Simulation summary

| crystal | case | functional | remark | apparent activation energy relative to the separated reactants [eV] | shift of the transition-state energy by the inhibitor, inhibited less uninhibited surface, each at its best site [eV] |
|---|---|---|---|---|---|
| clean TiN (100) facet | reaction Ru(EtCp)(dmpd) → Ru(EtCp)* + dmpd* (Ru(EtCp)(dmpd) = (2,4-dimethylpentadienyl)(ethylcyclopentadienyl)ruthenium) at a full inhibitor layer of butanethiol (bound by BuSH → C4H9S* + ½ H2; 5.6 per nm²), less one molecule per cell,, 1.78 nm² cell | optB88-vdW//r2SCAN+rVV10 | not checked against measurements; from a constrained structure, not a true saddle; the inhibitors move aside, over an unknown barrier; the reference layer relaxed to a lower form | 7.82 | 7.84 |